Formula; Space group; Theory; Remark; Formation energy [eV per atom]
monoclinic chromium gallium vanadium oxide CrGaV2O8; C2/m; DFT (PBEsol); -; -2.20
Pt2PdAl; P4/mbm; HSE06 hybrid DFT; -; -0.82
VWCr2; Fm-3m; HSE06 hybrid DFT; doubtful: it includes the strain energy of another functional's geometry; 0.43
Sc2GaAl3N6; P3m1; N12; -; -1.08
rhombohedral In3Al2PAs4; R3m; DFT (PBEsol); -; -0.27
cubic intermetallic MgZrAuAg; F-43m; DFT-LDA; -; -0.46
NaMgSb; P4/nmm; PET-OMat-S (machine-learned potential); -; -0.50
monoclinic Ge2Si3C3; Pm; r2SCAN+SOC; -; 0.26
rhombohedral intermetallic BaCuZnIn; R3m; SevenNet-0 (machine-learned potential); -; -0.22
Mg2La3In; P4/mmm; DFT-LDA; doubtful: it includes the strain energy of another functional's geometry; -0.24
CaAuBi; P63mc; DFT (PBEsol); -; -0.70
cubic yttrium aluminum tin carbide Y6AlSnC2; Fm-3m; WC; -; -0.63